formula; symmetry; system; functional; result
CdZn2Te3; #156; -; GGA-PBE; volume 32 Å³ per atom
SnSi2Ge3; Imm2; -3% uniaxial strain along [010]; HSE; theoretical smallest direct gap 1.098 eV
CuS (copper(II) sulfide); #131; -; GGA-PBE; "density of states within about 0.2 eV of the Fermi level 0.398 states/eV per atom; mean Fermi velocity 6.140 10⁵ m/s"
GaS (gallium(II) sulfide); #186; -; PBE+D3(BJ); "shear modulus (Hill average) 21.76 GPa; Young's modulus (Hill average) 53.92 GPa; elastic constant C11 111.5 GPa; elastic constant C12 28.83 GPa; elastic constant C13 10.18 GPa"